Computed values

An unsupported 0.68-nm-thick nanosheet with (11-20) faces, made of ruthenium (Ru) in P6<sub>3</sub>/mmc (5 atomic layers, with 5 O atoms/nm² adsorbed in an ordered layer on the top face) was studied in DFT-r2SCAN (remark: magnetic here, unlike the bulk, perhaps spuriously), where its adsorption height of O relative to the highest film atom equals 0.83 Å and its shortest O–Ru adsorbate–substrate distance equals 1.99 Å.